Formula  System  Theory  Remark  Result
oxygen vacancy with incorporated hydrogen near the interface between amorphous La2O3 and the amorphous SiO2 beneath it  a-La2O3 side of interface 1, d = 0.5 Å  r²SCAN  one site in one model; includes a wider rearrangement of the stack; not checked against measurements  binding energy E_b referenced to an isolated H atom, positive for a bound state, with the defect charge unchanged at 0 1.91 eV; H binding energy with E_F at the conduction band edge of a-La2O3 (free-atom reference, positive = bound) 3.17 eV
Zn vacancy with added H near the interface of amorphous Al2O3 on ZnO(11-20)  2.3 Å deep in ZnO, measured from interface 1  r²SCAN  one site in one model; not checked against measurements  binding energy E_b referenced to an isolated H atom, positive for a bound state, with the defect charge unchanged at +1 4.75 eV; binding energy E_b referenced to an isolated H atom, positive for a bound state, with the defect charge unchanged at 0 5.10 eV; binding energy E_b referenced to an isolated H atom, positive for a bound state, with the defect charge unchanged at -1 5.06 eV; hydrogen binding energy referenced to the free atom (Fermi energy at the ZnO valence-band maximum, positive if favourable) 5.04 eV; H removal energy referenced to the free atom at E_F = (E_c + E_v)/2 of ZnO (positive if bound) 4.95 eV; energy gain on capture of a neutral H atom from vacuum (Fermi level at the ZnO conduction-band minimum, positive if exothermic) 4.33 eV
near-interface V_O–H defect in the Al2SiO5/GaN(0001) stack  amorphous Al2SiO5 on GaN(0001) (Ga face), interface no. 1, 0.8 Å from the interface into the Al2SiO5  HISS  one site in one model; a lower structure may be missing; the passivant doesn't stay bonded at the defect; not checked against measurements  binding energy E_b referenced to an isolated H atom, positive for a bound state, with the defect charge unchanged at +2 0.58 eV; hydrogen binding energy referenced to the free atom (Fermi energy at the GaN valence-band maximum, positive if favourable) 5.22 eV; H removal energy referenced to the free atom at E_F = (E_c + E_v)/2 of GaN (positive if bound) 3.19 eV
N replacing O, plus added H, near the interface of an amorphous Al2O3 layer on amorphous InGaZnO4  a-InGaZnO4 side of interface 1, d = 6.5 Å  HISS  one site in one model; includes a wider rearrangement of the stack; an unsure charge correction; its depth differs with its charge; the passivant doesn't stay bonded at the defect; not checked against measurements  binding energy E_b referenced to an isolated H atom, positive for a bound state, with the defect charge unchanged at +5 2.79 eV; binding energy with respect to atomic H (positive = exothermic binding) at E_F = E_V of amorphous InGaZnO4 5.38 eV; energy gain on capture of a free H atom (positive if bound), Fermi level at the centre of the a-InGaZnO4 gap 3.60 eV
C replacing O, plus added H, near the interface of an amorphous HfO2 layer on amorphous InGaZnO4  a-InGaZnO4 side of interface 2, d = 1.0 Å  r²SCAN  one site in one model; the passivant doesn't stay bonded at the defect; includes a wider rearrangement of the stack; not checked against measurements  binding energy E_b referenced to an isolated H atom, positive for a bound state, with the defect charge unchanged at +4 1.86 eV
W replacing Zn, plus added H, near the interface of an amorphous Al2O3 layer on amorphous InGaZn4O7  a-InGaZn4O7 side of interface 1, d = 2.7 Å  HISS  one site in one model; not checked against measurements  binding energy E_b referenced to an isolated H atom, positive for a bound state, with the defect charge unchanged at +4 0.65 eV
HfO2 over a SiO2 interfacial layer on Si(110)  Si dangling bond (backed by three Si, a centre of the Pb family) with added H near the interface, distance from interface 4 0.6 Å, within Si, underside (110) face adjoining SiO2  r²SCAN  one site in one model; a lower structure may be missing; the same calculation in HSE06 missed its lab check  binding energy E_b referenced to an isolated H atom, positive for a bound state, with the defect charge unchanged at 0 3.43 eV; energy required to remove H as a free atom with E_F at the top of the Si valence band 3.43 eV; BE relative to gas-phase atomic H (E_F = (E_C + E_V)/2 of Si, positive = favorable binding) 3.43 eV; binding energy relative to an isolated H atom with the Fermi level at the Si conduction band minimum (positive = bound) 3.32 eV
oxygen-vacancy–hydrogen complex near the interface of amorphous-HfO2-capped monolayer WS2  a-HfO2 side of interface 1, d = 1.1 Å  r2SCAN+rVV10  one site in one model; the defect moves or rebonds away from this site; a lower structure may be missing; the passivant doesn't stay bonded at the defect; includes a wider rearrangement of the stack; not checked against measurements  ΔE_b (positive if bound) vs. a free H atom, E_F = E_v of monolayer WS2 3.88 eV; E_bind (free H atom reference, >0 = bound), E_F at midgap of single-layer WS2 3.03 eV
Pt on Si's site with added H near the interface of SiO2 on Si0.75Ge0.25(001) strained to Si  3.4 Å deep in Si0.75Ge0.25, measured from interface 1  HISS  one site in one model; not checked against measurements  binding energy E_b referenced to an isolated H atom, positive for a bound state, with the defect charge unchanged at +1 2.58 eV; binding energy E_b referenced to an isolated H atom, positive for a bound state, with the defect charge unchanged at 0 2.33 eV; binding energy E_b referenced to an isolated H atom, positive for a bound state, with the defect charge unchanged at -1 2.68 eV; binding energy E_b referenced to an isolated H atom, positive for a bound state, with the defect charge unchanged at -2 2.65 eV; hydrogen binding energy referenced to the free atom (Fermi energy at the Si0.75Ge0.25 valence-band maximum, positive if favourable) 2.46 eV; H removal energy referenced to the free atom at E_F = (E_c + E_v)/2 of Si0.75Ge0.25 (positive if bound) 2.51 eV
dangling bond on twofold Si-coordinated N with H added near the Si3N4/Si(001) interface  a-Si3N4 side of interface 2, d = 3.3 Å  HSE  one site in one model; a lower structure may be missing; not checked against measurements  binding energy E_b referenced to an isolated H atom, positive for a bound state, with the defect charge unchanged at 0 4.85 eV; energy required to remove H as a free atom with E_F at the top of the Si valence band 4.54 eV; BE relative to gas-phase atomic H (E_F = (E_C + E_V)/2 of Si, positive = favorable binding) 3.97 eV; binding energy relative to an isolated H atom with the Fermi level at the Si conduction band minimum (positive = bound) 3.41 eV
near-interface P–H complex (P on the Si site) in HfO2/Si(001)  0.4 Å deep in Si, interface 1, top HfO2/Si(001) interface  r²SCAN  one site in one model; includes a wider rearrangement of the stack; not checked against measurements  BE relative to gas-phase atomic H (E_F = (E_C + E_V)/2 of Si, positive = favorable binding) 2.22 eV; binding energy relative to an isolated H atom with the Fermi level at the Si conduction band minimum (positive = bound) 3.07 eV